When graphite (C) (space group P6_3/mmc) (under biaxial strain of +2.4% in the (0001) plane) is calculated with rev-vdW-DF2, the Hill-averaged shear modulus GH is 120.5 GPa, the Hill-averaged Young's modulus is 275.1 GPa, the elastic stiffness constant C11 is 904.9 GPa, the elastic stiffness constant C12 is 101.9 GPa, the elastic stiffness constant C13 is -16.96 GPa and the elastic stiffness constant C33 is 40.52 GPa. When unstrained C (graphite, P63/mmc) is measured, the shear modulus is 9.7 GPa (polycrystal, 298 K, isotropic graphite, extrapolated to zero porosity), the Young's modulus is 1000 GPa (single crystal, whisker, tensile along whisker axis), the C11 is 1060 GPa (velocity of sound), the C12 is 180 GPa (300 K), the C13 is 15 GPa (velocity of sound) and the C33 is 35 GPa (highly oriented pyrolytic graphite).